Relaxed structures from a DFT study of the aqueous cleavage of the Si-O bond of Si(OH)3-OSi(OH)3 (a cluster model of SiO2) by HF; 6 further explicit waters

They can include metastable forms and fragments. Learned potentials proposed many of the starting structures.

The reactants' complex (1 F, 19 H, 13 O and 2 Si atoms, singlet), relaxed in B3LYP-D4 in a continuum of water:
35
pbc="F F F"
O -0.114 -2.226 2.33
Si 0.21 -0.764 1.707
O 1.387 -0.042 2.569
O -1.175 0.127 1.769
O 0.677 -0.911 0.159
Si 1.062 -0.625 -1.383
O 2.692 -0.853 -1.431
O 0.701 0.913 -1.82
O 0.286 -1.646 -2.373
F -2.052 -2.262 -1.433
O 1.73 2.681 -0.122
O 3.431 0.672 0.916
O -1.843 1.802 -1.475
O -0.854 2.659 0.979
O -1.456 -3.815 0.644
O -2.814 -0.301 -0.297
H -0.64 -2.848 1.752
H 2.2 0.211 2.064
H -1.079 1.103 1.583
H 3.175 -0.649 -2.246
H 1.125 1.628 -1.258
H -0.628 -1.925 -2.084
H -2.479 -1.192 -0.823
H 0.923 2.749 0.434
H 2.36 2.119 0.376
H 3.443 0.084 0.132
H 4.352 0.752 1.208
H -0.948 1.502 -1.772
H -2.264 2.236 -2.233
H -1.321 2.58 0.116
H -1.277 3.393 1.451
H -2.292 -4.16 0.994
H -1.709 -3.272 -0.145
H -2.528 0.509 -0.837
H -2.281 -0.227 0.549

The products' complex (1 F, 19 H, 13 O and 2 Si atoms, singlet), relaxed in B3LYP-D4 in a continuum of water:
35
pbc="F F F"
O -1.376 -0.552 0.841
Si -1.496 -0.487 -0.796
O -2.986 0.051 -1.158
O -1.342 -1.943 -1.508
O -0.307 0.532 -1.312
Si 1.655 1.736 1.614
O 0.446 2.811 1.674
O 1.62 0.657 2.826
O 1.813 1.016 0.163
F 2.995 2.603 1.822
O -3.771 2.29 0.126
O -1.965 1.753 2.151
O 0.765 -1.751 1.948
O 2.529 -1.641 -0.115
O 1.186 -2.435 -2.345
O 0.842 -0.029 -3.64
H -0.611 -1.035 1.252
H -3.181 2.235 0.914
H -0.441 -2.216 -1.819
H -0.467 2.479 1.899
H 1.322 -0.266 2.617
H 0.997 0.885 -0.403
H 1.479 -3.297 -2.677
H -3.498 3.097 -0.338
H -3.304 0.889 -0.726
H -1.798 0.84 1.806
H -2.243 1.649 3.074
H 1.439 -1.933 1.246
H 0.677 -2.559 2.476
H 2.45 -0.659 -0.052
H 1.039 -0.955 -3.363
H 3.47 -1.842 0.008
H 1.762 -2.221 -1.568
H 0.055 0.408 -2.237
H 0.244 -0.111 -4.399

An intermediate (1 F, 19 H, 13 O and 2 Si atoms, singlet), relaxed in B3LYP-D4 in a continuum of water:
35
pbc="F F F"
O -1.072 0.159 2.696
Si -0.87 -0.824 1.412
O -1.122 -2.333 1.976
O -1.993 -0.393 0.282
O 0.616 -0.67 0.789
Si 1.689 -0.757 -0.459
O 1.314 0.062 -1.88
O 3.039 -1.731 -0.352
O 2.587 0.612 0.179
F 0.791 -2.192 -1.139
O -0.675 2.757 1.932
O -1.765 -1.803 -2.001
O 0.092 -4.248 0.496
O -2.136 2.266 -0.298
O 1.483 2.827 0.432
O 0.196 2.59 -1.76
H -0.939 1.124 2.541
H -0.689 -3.085 1.495
H -1.993 -0.904 -0.572
H 0.834 -0.471 -2.531
H 2.914 -2.626 -0.698
H 3.439 0.769 -0.254
H -0.843 -2.09 -1.833
H -1.324 2.765 1.182
H -0.708 2.479 -1.382
H -0.891 3.515 2.498
H -2.289 -2.619 -2.009
H 0.454 -3.62 -0.166
H 0.869 -4.635 0.927
H -2.199 1.291 -0.131
H -3.033 2.564 -0.512
H 1.96 1.877 0.397
H 0.744 2.806 1.117
H 0.987 2.863 -0.473
H 0.531 1.673 -1.904

An intermediate (1 F, 19 H, 13 O and 2 Si atoms, singlet), relaxed in B3LYP-D4 in a continuum of water:
35
pbc="F F F"
O -0.407 -0.512 2.689
Si -1.141 -0.173 1.275
O -2.269 0.944 1.593
O -1.775 -1.457 0.516
O 0.041 0.465 0.267
Si 1.458 1.747 0.521
O 1.351 1.61 2.16
O 2.384 0.651 -0.341
O 0.456 2.798 -0.309
F 2.708 2.88 0.625
O -2.306 2.663 -0.432
O 2.203 -2.042 0.045
O 1.275 -2.546 2.567
O -2.808 0.867 -2.542
O -0.118 -2.695 -1.2
O -0.272 -0.107 -2.155
H 0.216 -1.3 2.709
H -2.403 1.626 0.871
H -1.206 -2.007 -0.086
H 0.817 0.889 2.546
H 3.289 0.951 -0.515
H 0.845 3.673 -0.46
H -0.194 -3.621 -1.472
H -1.326 2.768 -0.456
H -2.52 2.104 -1.21
H 3.045 -2.443 -0.22
H 2.303 -1.068 -0.11
H 1.991 -2.474 3.216
H 1.701 -2.39 1.687
H -3.516 0.239 -2.324
H -0.289 -1.088 -2.105
H -3.043 1.216 -3.417
H 0.78 -2.588 -0.792
H -0.08 0.248 -0.758
H -1.191 0.173 -2.384
